- low-cristobalite SiO$_{2}$(101) (single-silanol coverage: 4.9 nm⁻²), band of the bend of OH bonded to Hf (mixed with the Hf-O stretch of OH bonded to Hf; torsion of OH bonded to Si; one mode per cell) at the reacting site after the step Hf-O-H* + InMe3 → Hf-O-InMe2* + CH4 (earlier: HfCl4 binds at O-H and loses Cl as HCl, then H2O replaces the grafted group's Cl with OH, releasing HCl (three times)), 1.6 nm² cell: rev-vdW-DF2 (remark: such values missed their lab check in r2SCAN+rVV10; the product may have lower forms) harmonic wavenumber 504 cm^-1